Computed values

With r2SCAN, we obtain for the (0001) facet of Pd8InB (P3m1) a γ_surf of 1.31 J/m².
Calculations on La16Ni7VO24F16 (P1) with r²SCAN+U yield a ΔH_f of -3.39 eV atom⁻¹.
Calculations on ε-Cu3Sb (Pmmn) with r2SCAN yield a theoretical density of 8.88 g cm⁻³, an energy above the lowest-energy combination of other phases of 101 meV per atom, an E_coh per atom of 3.46 eV atom⁻¹ and a density of states at the Fermi level of 0.26 per eV per atom.
Calculations on LaYSeS (R3m) with PBEsol yield a net magnetic moment μ of 0.00 Bohr magnetons per atom.
Calculations on the (001) facet of KMg2ScO4 (P2/m) with r²SCAN+rVV10 yield an ionization potential (semilocal DFT) of 1.12 eV and a depth of the conduction band minimum below the vacuum level in semilocal DFT of -3.50 eV.
Calculations on Th3Ni4Sb4 (I-42m) with r2SCAN yield a net magnetic moment μ of 0.00 Bohr magnetons per atom.
With r2SCAN, we obtain for Zr3Ta2N4 (P63/mmc) a G-modulus of 135 GPa and an E-modulus of 348 GPa.
With r2SCAN, we obtain for PrCuS2 (P21/c) a G-modulus of 41 GPa and an E-modulus of 105 GPa.